Calculated properties

amorphous In-Ga oxide (In:Ga = 1:2), 24 In atoms, defect-free, quenched sample 7 / r2SCAN with semicore states (remark: such values missed their lab check, which had only other elements; a learned potential made the glass) / mean absolute ¹¹⁵In quadrupolar coupling constant C_Q over all sites 259 MHz / mean absolute ¹¹⁵In C_Q of the 9 InO5 sites 259 MHz / mean absolute ¹¹⁵In C_Q of the 13 InO6 sites 255 MHz